Simulation summary

CaBi2ZrO6 [R-3]
functional: hybrid DFT (HSE06)
computed minimum direct band gap: 3.874 eV

hexagonal InFeO₃, external pressure of 3 GPa
functional: r2SCAN+SOC
remark: not the ground state
net magnetic moment μ: 1.00 μB/atom

Cd₂MnS₃ [P6₃mc], in the Cd₂ZnS₃ lattice
functional: DFT (r2SCAN)
net magnetic moment μ: 0.83 μB/atom

ScZr₃Al₂ [P-4m2]
functional: DFT (PBEsol)
ρ(300 K): 69.5 uOhm cm

ordered Sn₀.₃₇₅Si₀.₁₂₅Ge₀.₅ [Cm], uniaxial [001] strain of +3%
functional: DFT (r2SCAN)
V/N: 27.4 Å3/atom

MgTlInSnS₄ [I222]
functional: hybrid DFT (HSE06)
In–neighbour distance averaged over the 10 closest atoms: 3.365 Å

RbScGeCl₆ [P312], (10-10) in-plane biaxial strain of -2.25%, no out-of-plane cell relaxation
functional: hybrid DFT (HSE06)
remark: without LO-TO splitting
highest-frequency Γ mode without LO–TO splitting: 313 cm^-1

α-gallium(III) oxide [R-3c]
functional: PBEsol+D3(BJ)
remark: doubtful: it includes the strain energy of another functional's geometry
E − E(C2/m): -64.44 meV/atom

Nb₂Ni₄Al₃Ge₃ [I4/mmm]
functional: DFT (PBEsol)
average DOS within approximately ±0.4 eV of the Fermi level: 0.373 states/eV per atom

BaNaMg₂In₂ [P-3m1], in the BaCaMg₂In₂ lattice
functional: DFT (r2SCAN)
ρλ along the c-axis: 37.72 10⁻¹⁶ Ω m²

ordered Sn₀.₁₂₅Si₀.₈₇₅ [Cm]
functional: DFT (PBEsol)
V/N: 21.6 Å3/atom

MgPt₂Ni [C2/m]
functional: DFT (r2SCAN)
V/N: 14.1 Å3/atom